Computed values

Task: estimate the r²SCAN result for Co2FeGa [Fm-3m, cubic].
Answer: elastic constant C12 161.6 GPa, elastic constant C44 152.4 GPa, largest spin moment on one atom 2.960 μB, Poisson's ratio (Hill average) 0.278, longitudinal speed of sound in a polycrystal 6.208 km/s and transverse speed of sound in a polycrystal 3.442 km/s